Calculated properties

r2SCAN+SOC predicts that an Y atom occupying a Ti lattice site in CoTiSi [P31m] (on 1 of 9 sublattice sites) has a ΔE_sub of 1.43 eV.

PET-OMat-S (machine-learned potential) gives a Ti atom occupying a W lattice site in Mo2WNb [F-43m] (on 1 of 8 sublattice sites) a ΔE_sub of -0.19 eV.

SevenNet-0 (machine-learned potential) gives F substituting for O (site 2 of 6) in LaTiNbO6 [C2] (1 in 24) a ΔE_sub of -0.42 eV.

optB88-vdW gives a Ge atom occupying a Si lattice site (site 1 of 3) in Ti5NbSi6 [Immm] (on 1 of 12 sublattice sites) (remark: doubtful: it includes the strain energy of another functional's geometry) a ΔE_sub of 0.19 eV.

hybrid DFT (HSE06) predicts that Mn substituting for Sc in 2H-ScCuO2 [P63/mmc] (1 in 8) (remark: doubtful: it includes the strain energy of another functional's geometry) has a ΔE_sub of 5.18 eV.

hybrid DFT (HSE06) gives a Ga atom occupying a Si lattice site (next to 1 Ge, 4 Mo, 4 Si and 1 W) in MoW2Ge3Si3 [Fmm2] (on 1 of 12 sublattice sites) a ΔE_sub of 0.57 eV.

hybrid DFT (HSE06) predicts that a Mo atom occupying a Ni lattice site in 2H-NiBaO3 [P63/mmc] (on 1 of 6 sublattice sites) has a ΔE_sub of -4.72 eV.

DFT-PBEsol predicts that a Pb atom occupying an Al lattice site in AlGa3N2P2 [Amm2] (on 1 of 4 sublattice sites) has a ΔE_sub of 3.23 eV.

r2SCAN+rVV10 gives Hf substituting for Mg in chalcopyrite MgSiP2 [I-42d] (1 in 10) (remark: doubtful: it includes the strain energy of another functional's geometry) a ΔE_sub of 1.81 eV.

DFT-PBEsol gives a K atom occupying a Cs lattice site in CsHF [C2/m] (on 1 of 8 sublattice sites) a ΔE_sub of 0.05 eV.

PET-OMat-S (machine-learned potential) gives Ag substituting for Au (3-fold site) in Sr3Au4Al2 [C2/m] (1 in 12) a ΔE_sub of 0.98 eV.

hybrid DFT (HSE06) predicts that a Si atom occupying a N lattice site (3-fold site) in SrN6 [Fddd] (on 1 of 36 sublattice sites) (remark: doubtful: the cell isn't fully relaxed) has a ΔE_sub of 2.86 eV.

r2SCAN+D3(BJ)-ATM+SOC predicts that a Li atom occupying a Sc lattice site in Sc2C [P-3m1] (on 1 of 18 sublattice sites) has a ΔE_sub of 1.52 eV.

DFT (r2SCAN) predicts that an In atom occupying an Al lattice site (next to 4 Sb) in Al2GaPSb2 [P3m1] (on 1 of 18 sublattice sites) has a ΔE_sub of 0.32 eV.

BLYP gives S substituting for O (next to 2 Ti) in Sr3NbTi2O9 [P-3m1] (1 in 27) (remark: doubtful: it includes the strain energy of another functional's geometry) a ΔE_sub of 3.97 eV.

DFT-PBEsol gives a Mn atom occupying a Co lattice site in Co2SrC2 [I4/mmm] (on 1 of 10 sublattice sites) a ΔE_sub of -0.36 eV.

PET-OMat-S (machine-learned potential) predicts that an Ag atom occupying a Cu lattice site in Cu2K3RbAs2 [Pm] (on 1 of 8 sublattice sites) has a ΔE_sub of -0.17 eV.

DFT-PBEsol gives a Sn atom occupying an In lattice site in InAu2Hf2 [P42/mnm] (on 1 of 8 sublattice sites) a ΔE_sub of 0.15 eV.

DFT (r2SCAN) gives a N atom occupying a B lattice site in GaTa5B2 [Fmmm] (on 1 of 8 sublattice sites) a ΔE_sub of 0.63 eV.

DFT (r2SCAN) gives Sc substituting for Rh in Rh [Fm-3m] (1 in 27) a ΔE_sub of -2.24 eV.

DFT (r2SCAN) predicts that a Cd atom occupying a Mg lattice site in AgAu9Mg2 [P4/mmm] (on 1 of 4 sublattice sites) has a ΔE_sub of 1.00 eV.

hybrid DFT (HSE06) gives a Mo atom occupying a vanadium lattice site in AlVNb6 [Pm-3] (on 1 of 4 sublattice sites) a ΔE_sub of -0.15 eV.

r2SCAN+D3(BJ)-ATM predicts that a vanadium atom occupying a Mo lattice site in Mo2Nb2O11 [R-3m] (on 1 of 4 sublattice sites) has a ΔE_sub of 1.16 eV.

r2SCAN+rVV10 gives Te substituting for S (site 5 of 5) in Mg2Pb5S5Se2 [Cm] (1 in 15) a ΔE_sub of 0.99 eV.